Computed values

We ran PBEsol on the (11-20) surface of NiCu3 (P-6m2) (5.0 Å film) and found that its workfunction is 4.56 eV. When the (101) surface plane of Ga5La4Y (No. 123) (thickness t = 3.6 Å) is calculated with HSE06, the workfunction is 3.05 eV. When a substitutional C impurity at the B site in AgB2Ba2O6 (No. 12) (sublattice concentration 1/6) is calculated with r2SCAN, the lattice parameter a is 10.47 Å, the unit-cell edge length b is 5.197 Å, the lattice parameter c is 6.447 Å, the mean distance between the dopant and its 3 nearest neighbours is 1.289 Å and the relative variation of the volume per atom is 0.552 %. We ran PBEsol on Ru substituting for Co in B2 CoFe (Pm-3m) (1 in 16) and found that its lattice parameter a is 2.813 Å, its mean distance between the dopant and its 8 nearest neighbours is 2.480 Å and its relative variation of the volume per atom is 1.122 %. When Pd substituting for Ag in AuAgF6 (P312) (1 in 6) is calculated with PBEsol (remark: doubtful), the energy of substitution is 0.34 eV. We ran HSE06 on Cl substituting for S in Nb2W2STe7 (P3m1) (1 in 4) (remark: doubtful: it includes the strain energy of another functional's geometry) and found that its energy of substitution is 0.88 eV. When Hf3Mo2N8Ti3 (No. 10) is calculated with r2SCAN, the ρ is 9.741 g/cc, the ⟨dNN⟩ is 2.165 Å, the lattice parameter a is 5.357 Å, the unit-cell edge length b is 3.096 Å, the lattice parameter c is 10.27 Å and the lattice angle β of the conventional cell is 100.1 deg. When the (100) surface plane of Cr2N5Zr3 (No. 12) (thickness t = 17.5 Å) is calculated with PBEsol, the specific surface energy is 2.25 J m-2. We ran r²SCAN+D3(BJ) on F3I3Ti2 (No. 38) and found that its ρ is 4.033 g/cc, its ⟨dNN⟩ is 2.291 Å, its lattice parameter a is 5.459 Å, its lattice parameter c is 8.154 Å and its average bond length from I to its 2 closest atoms is 2.743 Å. We ran r2SCAN on a neutral missing Mg atom in GaMg4Rh (No. 140) (supercell size: 24 atoms) and found that its electronic density of states near the Fermi level (within about 0.4 eV) is 0.384 states/eV per atom. We ran r2SCAN on N6Ta3Y (No. 11) and found that its lattice parameter a is 8.531 Å, its unit-cell edge length b is 3.151 Å, its lattice parameter c is 8.862 Å and its lattice angle β of the conventional cell is 107.6 deg. We ran r2SCAN on a substitutional Hf impurity at the Pd site (next to 9 Pd and 5 Ti) in Pd5Ti3 (No. 123) (sublattice concentration 1/20) and found that its energy of substitution is 1.72 eV.